Calculated properties

Calculations on a (10-10)-oriented surface of LiAu$_{3}$Ga$_{3}$ (R-3) with r2SCAN meta-GGA yield a surface energy of 0.77 J/m2.